First-principles data

* GdSi contact to GaP(110): r2SCAN with HSE06 band edges (remark: this method failed a lab check: a barrier's change between two contacts on one III–V crystal; this method failed a lab check: a barrier's change between two nitrides or other such compounds on Si or Ge; 4f levels left out) electron barrier 1.56 eV, hole barrier 0.674 eV
* I-43d Y2C3(110) on F-43m GaAs(110): r2SCAN+rVV10 with HSE06 band edges (remark: this method failed a lab check: a barrier's change between two metals on one substrate) electron barrier 0.614 eV, hole barrier 0.692 eV
* Sr-ended SrHfO$_{3}$(101)/CoAl(110) interface: r2SCAN+rVV10 with HSE06 band edges electron barrier 2.13 eV
* SrTiO$_{3}$(110) covered by Co$_{2}$FeAl(110): r2SCAN+rVV10 with HSE06 band edges (remark: this method failed a lab check: a barrier's change between two metals on one substrate) electron barrier 0.197 eV, hole barrier 3.14 eV